DFT results

the reaction AlCl(OSiH3)(g) → Al(OSiH3)(g) + Cl(g) was studied in PBE0-D3(BJ)//ωB97X-D3(BJ) (remark: not checked against measurements), where its bond dissociation energy (BDE) at 0 K equals 3.07 eV.

Within HSE06 ΔSCF on r2SCAN geometries, an O atom (neighbours Ga at 1.89 Å (which has 5 O), In at 2.11 Å (4 O), In at 2.42 Å (6 O), In at 2.61 Å (6 O); 2.82 Å from the defect) at an O vacancy holding one H (charge -1; as H on metal; the missing O was bonded to 2 In, 1 Ga and 1 Zn; nearest metals In at 1.8 Å, In at 1.9 Å, In at 2.7 Å, In at 3.3 Å and Ga at 3.6 Å) in amorphous In-Ga-Zn oxide (In:Ga:Zn = 5:1:3) (remark: not checked against measurements; a learned potential made the glass; it may ionize in a larger cell; metals trap two of the electrons, and in HSE06 such forms are almost never as stable as charge +1; without the cell's charged background, about 0.2 eV higher per unit of positive charge) is found to have an O 1s core-level binding energy shift relative to the O average in the defect-free film of -1.12 eV.